Computed values

According to r²SCAN, tetragonal W5V4Ti [P4/mmm, no. 123] has a mean atoms-in-molecules (AIM) basin volume for Ti of 9.9 Å3, a mean atoms-in-molecules (AIM) basin volume for V of 10.2 Å3 and a mean atoms-in-molecules (AIM) basin volume for W of 19.3 Å3.
According to r2SCAN+U, trigonal PuNiAgO6 [P-31c, no. 163] has a mean atoms-in-molecules (AIM) basin volume for Ag of 13.7 Å3, a mean atoms-in-molecules (AIM) basin volume for Ni of 8.2 Å3, a mean atoms-in-molecules (AIM) basin volume for Pu of 12.9 Å3 and a mean atoms-in-molecules (AIM) basin volume for O of 12.3 Å3.
At the r²SCAN level, rhombohedral Sr3InB3O9 [R-3, no. 148] shows a mean atoms-in-molecules (AIM) basin volume for Sr of 16.3 Å3, a mean atoms-in-molecules (AIM) basin volume for In of 11.4 Å3, a mean atoms-in-molecules (AIM) basin volume for B of 1.5 Å3 and a mean atoms-in-molecules (AIM) basin volume for O of 14.7 Å3.
At the r²SCAN level, monoclinic Pt2BaSb2 [C2/m, no. 12] shows a mean atoms-in-molecules (AIM) basin volume for Ba of 25.2 Å3, a mean atoms-in-molecules (AIM) basin volume for Pt of 25.1 Å3 and a mean atoms-in-molecules (AIM) basin volume for Sb of 23.2 Å3.
At the r²SCAN level, rhombohedral Ti4PbS8 [R-3m, no. 166] shows a mean atoms-in-molecules (AIM) basin volume for Pb of 25.5 Å3, a mean atoms-in-molecules (AIM) basin volume for Ti of 9.0 Å3 and a mean atoms-in-molecules (AIM) basin volume for S of 27.6 Å3.
According to r²SCAN, hexagonal Co4TmB [P6/mmm, no. 191] has a mean atoms-in-molecules (AIM) basin volume for Tm of 14.0 Å3, a mean atoms-in-molecules (AIM) basin volume for Co of 12.5 Å3 and a mean atoms-in-molecules (AIM) basin volume for B of 8.2 Å3.
According to r²SCAN, MnFe3Co4 [Im-3m] has a mean atoms-in-molecules (AIM) basin volume for Mn of 10.6 Å3, a mean atoms-in-molecules (AIM) basin volume for Fe of 11.0 Å3 and a mean atoms-in-molecules (AIM) basin volume for Co of 12.1 Å3.
At the r²SCAN level, Zr2CoGa2 [C2/m] shows a mean atoms-in-molecules (AIM) basin volume for Zr of 15.4 Å3, a mean atoms-in-molecules (AIM) basin volume for Co of 16.7 Å3 and a mean atoms-in-molecules (AIM) basin volume for Ga of 19.5 Å3.
According to r2SCAN+U, monoclinic PtNiSr2O6 [P21/c, no. 14] has a mean atoms-in-molecules (AIM) basin volume for Sr of 15.5 Å3, a mean atoms-in-molecules (AIM) basin volume for Ni of 8.3 Å3, a mean atoms-in-molecules (AIM) basin volume for Pt of 11.0 Å3 and a mean atoms-in-molecules (AIM) basin volume for O of 12.1 Å3.
According to r2SCAN+rVV10, monoclinic DyCe2K3Se6 [C2/m, no. 12] has a mean atoms-in-molecules (AIM) basin volume for K of 21.5 Å3, a mean atoms-in-molecules (AIM) basin volume for Ce of 21.4 Å3, a mean atoms-in-molecules (AIM) basin volume for Dy of 16.8 Å3 and a mean atoms-in-molecules (AIM) basin volume for Se of 39.7 Å3.
At the r²SCAN level, monoclinic Am5LaN6 [C2/m, no. 12] shows a mean atoms-in-molecules (AIM) basin volume for La of 19.2 Å3, a mean atoms-in-molecules (AIM) basin volume for Am of 18.1 Å3 and a mean atoms-in-molecules (AIM) basin volume for N of 13.8 Å3.
At the r2SCAN+rVV10 level, tetragonal GdKTe4 [P4/nbm, no. 125] shows a mean atoms-in-molecules (AIM) basin volume for K of 22.2 Å3, a mean atoms-in-molecules (AIM) basin volume for Gd of 18.6 Å3 and a mean atoms-in-molecules (AIM) basin volume for Te of 40.5 Å3.
According to r2SCAN+rVV10, monoclinic NpK2GeTe4 [P2/m, no. 10] has a mean atoms-in-molecules (AIM) basin volume for K of 22.6 Å3, a mean atoms-in-molecules (AIM) basin volume for Np of 22.5 Å3, a mean atoms-in-molecules (AIM) basin volume for Ge of 20.8 Å3 and a mean atoms-in-molecules (AIM) basin volume for Te of 46.8 Å3.
According to r²SCAN, Y3Rh4In [R-3m] has a mean atoms-in-molecules (AIM) basin volume for Y of 14.0 Å3, a mean atoms-in-molecules (AIM) basin volume for Rh of 22.9 Å3 and a mean atoms-in-molecules (AIM) basin volume for In of 18.1 Å3.
According to r²SCAN, CaV2O6 [C2/c] has a mean atoms-in-molecules (AIM) basin volume for Ca of 12.2 Å3, a mean atoms-in-molecules (AIM) basin volume for V of 7.6 Å3 and a mean atoms-in-molecules (AIM) basin volume for O of 18.2 Å3.
At the r2SCAN+U level, monoclinic CrMn2Li2O6 [P21, no. 4] shows a mean atoms-in-molecules (AIM) basin volume for Li of 3.2 Å3, a mean atoms-in-molecules (AIM) basin volume for Mn of 7.2 Å3, a mean atoms-in-molecules (AIM) basin volume for Cr of 7.8 Å3 and a mean atoms-in-molecules (AIM) basin volume for O of 13.5 Å3.
At the r²SCAN level, rhombohedral Ti2CN [R-3m, no. 166] shows a mean atoms-in-molecules (AIM) basin volume for Ti of 7.7 Å3, a mean atoms-in-molecules (AIM) basin volume for C of 12.2 Å3 and a mean atoms-in-molecules (AIM) basin volume for N of 11.5 Å3.
At the r²SCAN level, hexagonal AlAuSc [P-62c, no. 190] shows a mean atoms-in-molecules (AIM) basin volume for Sc of 11.2 Å3, a mean atoms-in-molecules (AIM) basin volume for Au of 33.0 Å3 and a mean atoms-in-molecules (AIM) basin volume for Al of 11.0 Å3.
According to r2SCAN+rVV10, triclinic XeF2N2O4 [P-1, no. 2] has a mean atoms-in-molecules (AIM) basin volume for Xe of 31.4 Å3, a mean atoms-in-molecules (AIM) basin volume for N of 6.3 Å3, a mean atoms-in-molecules (AIM) basin volume for O of 15.0 Å3 and a mean atoms-in-molecules (AIM) basin volume for F of 16.1 Å3.
According to r²SCAN, tetragonal MnMgCu2S4 [I-42m, no. 121] has a mean atoms-in-molecules (AIM) basin volume for Cu of 13.3 Å3, a mean atoms-in-molecules (AIM) basin volume for Mg of 6.4 Å3, a mean atoms-in-molecules (AIM) basin volume for Mn of 12.5 Å3 and a mean atoms-in-molecules (AIM) basin volume for S of 27.2 Å3.
According to r²SCAN, Rb4U3SnO12 [Im-3m] has a mean atoms-in-molecules (AIM) basin volume for Rb of 23.0 Å3, a mean atoms-in-molecules (AIM) basin volume for U of 14.3 Å3, a mean atoms-in-molecules (AIM) basin volume for Sn of 18.3 Å3 and a mean atoms-in-molecules (AIM) basin volume for O of 15.0 Å3.
At the r²SCAN level, trigonal Zn8Nb3Zr [P3m1, no. 156] shows a mean atoms-in-molecules (AIM) basin volume for Zr of 15.2 Å3, a mean atoms-in-molecules (AIM) basin volume for Nb of 17.3 Å3 and a mean atoms-in-molecules (AIM) basin volume for Zn of 14.4 Å3.
According to r²SCAN, Cu3Si [Cmcm] has a mean atoms-in-molecules (AIM) basin volume for Cu of 11.1 Å3 and a mean atoms-in-molecules (AIM) basin volume for Si of 13.3 Å3.
According to r2SCAN+rVV10, KSrCdBr5 [C2/c] has a mean atoms-in-molecules (AIM) basin volume for K of 23.9 Å3, a mean atoms-in-molecules (AIM) basin volume for Sr of 19.6 Å3, a mean atoms-in-molecules (AIM) basin volume for Cd of 21.4 Å3 and a mean atoms-in-molecules (AIM) basin volume for Br of 44.7 Å3.
At the r2SCAN+rVV10 level, C12H16CoN6O2S2 [P-1] shows a mean atoms-in-molecules (AIM) basin volume for Co of 8.9 Å3, a mean atoms-in-molecules (AIM) basin volume for C of 9.6 Å3, a mean atoms-in-molecules (AIM) basin volume for O of 17.4 Å3, a mean atoms-in-molecules (AIM) basin volume for N of 15.3 Å3, a mean atoms-in-molecules (AIM) basin volume for H of 5.3 Å3 and a mean atoms-in-molecules (AIM) basin volume for S of 30.7 Å3.
According to r²SCAN, tetragonal SnAl2Ag9 [P4/mmm, no. 123] has a mean atoms-in-molecules (AIM) basin volume for Ag of 18.2 Å3, a mean atoms-in-molecules (AIM) basin volume for Al of 12.2 Å3 and a mean atoms-in-molecules (AIM) basin volume for Sn of 20.4 Å3.
At the r2SCAN+rVV10 level, triclinic CH6Br3HgP [P1, no. 1] shows a mean atoms-in-molecules (AIM) basin volume for Hg of 23.7 Å3, a mean atoms-in-molecules (AIM) basin volume for C of 13.6 Å3, a mean atoms-in-molecules (AIM) basin volume for P of 8.3 Å3, a mean atoms-in-molecules (AIM) basin volume for H of 7.9 Å3 and a mean atoms-in-molecules (AIM) basin volume for Br of 38.2 Å3.
At the r²SCAN level, tetragonal Cs (caesium) [I41/amd, no. 141] shows a mean atoms-in-molecules (AIM) basin volume for Cs of 126.1 Å3.
According to r2SCAN+rVV10, Rb6TeI2Br2 [C2/m] has a mean atoms-in-molecules (AIM) basin volume for Rb of 31.0 Å3, a mean atoms-in-molecules (AIM) basin volume for Te of 70.2 Å3, a mean atoms-in-molecules (AIM) basin volume for I of 64.7 Å3 and a mean atoms-in-molecules (AIM) basin volume for Br of 49.9 Å3.
According to r²SCAN, AcBeThN3 [P21/m] has a mean atoms-in-molecules (AIM) basin volume for Be of 1.7 Å3, a mean atoms-in-molecules (AIM) basin volume for Ac of 22.7 Å3, a mean atoms-in-molecules (AIM) basin volume for Th of 19.9 Å3 and a mean atoms-in-molecules (AIM) basin volume for N of 17.3 Å3.
At the r²SCAN level, BaMg2OsH8 [P42/mmc] shows a mean atoms-in-molecules (AIM) basin volume for Ba of 25.6 Å3, a mean atoms-in-molecules (AIM) basin volume for Mg of 5.8 Å3, a mean atoms-in-molecules (AIM) basin volume for Os of 20.4 Å3 and a mean atoms-in-molecules (AIM) basin volume for H of 9.4 Å3.
At the r²SCAN level, monoclinic Cu2CeNa2Se4 [C2/m, no. 12] shows a mean atoms-in-molecules (AIM) basin volume for Na of 10.3 Å3, a mean atoms-in-molecules (AIM) basin volume for Ce of 18.9 Å3, a mean atoms-in-molecules (AIM) basin volume for Cu of 14.2 Å3 and a mean atoms-in-molecules (AIM) basin volume for Se of 34.1 Å3.